Computed values

InGaZnO4 (amorphous, quench rate = 3 K/ps), O atom (bonded to 1 In, 1 Ga and 2 Zn at 1.83 to 2.31 Å), non-defective cell, melt-quench realization 7
functional: HSE06 on r²SCAN geometries
remark: such values missed their lab check; a learned potential made the glass
¹⁷O quadrupolar coupling constant C_Q: 3.15 MHz